{"compound": "cubic CdRh2Al", "space_group": "Fm-3m", "method": "PBEsol", "N(E) within ~0.2 eV of E_F [states/eV per atom]": 0.338, "Fermi-surface average of v_F [10⁵ m/s]": 6.486, "arithmetic mean of the Voigt and Reuss shear moduli [GPa]": 71.21, "Young's modulus (Voigt–Reuss–Hill average) [GPa]": 189.7, "C11 [GPa]": 265.1, "C12 [GPa]": 150.3}
{"compound": "trigonal Ga4Al4TeSe7", "space_group": "P3m1", "system": "uniaxial strain ∥ [11-20]: +1%", "method": "r2SCAN+D3(BJ)", "lowest Γ-point phonon frequency excluding acoustic modes (imaginary reported as negative) [cm-1]": 12.73}
{"compound": "monoclinic Al3PAsSb", "space_group": "Cm", "method": "PET-OMat-S (machine-learned potential)", "lowest Γ-point phonon frequency excluding acoustic modes (imaginary reported as negative) [cm-1]": 77.35, "Tr(κ_L)/3 at 300 K [W/m·K]": 27.64, "isotopically pure lattice thermal conductivity κ_pure at 300 K, averaged over x, y and z [W/m·K]": 27.96}
{"compound": "orthorhombic Ta5NbS4", "space_group": "Cmmm", "method": "r2SCAN+D3(BJ)", "remark": "doubtful", "N(E) within ~0.4 eV of E_F [states/eV per atom]": 0.477}
{"compound": "orthorhombic Sc4Y3N7", "space_group": "Immm", "method": "r2SCAN", "calculated smallest direct gap [eV]": 0.717}
{"compound": "tetragonal WCoCuAl", "space_group": "P4mm", "method": "SOGGA", "N(E) within ~0.2 eV of E_F [states/eV per atom]": 0.569, "Fermi-surface average of v_F [10⁵ m/s]": 3.467}
{"compound": "triclinic Be2ScWS3O3", "space_group": "P1", "method": "r2SCAN", "E_f [eV per atom]": -1.79}
{"compound": "monoclinic Ag2In", "space_group": "Cm", "method": "r2SCAN", "average In-site bond length (12 nearest neighbors) [Å]": 3.021}
{"compound": "trigonal Se", "space_group": "P3_121", "method": "LDA", "remark": "doubtful: it includes the strain energy of another functional's geometry", "total-energy difference E − E_C2/c [meV per atom]": -143.3}
{"compound": "hexagonal Ca3BAsO3", "space_group": "P6_3/mmc", "method": "MACE-MPA-0+D3(BJ) (machine-learned potential)", "E_f [eV per atom]": -2.53}
{"compound": "SnSi4Ge2C", "space_group": "Pm", "method": "LDA", "remark": "doubtful: it includes the strain energy of another functional's geometry", "E_f [eV per atom]": 0.29}
{"compound": "cubic SnSTe", "space_group": "F-43m", "method": "HSE12", "cell volume per atom [Å3/atom]": 28.9}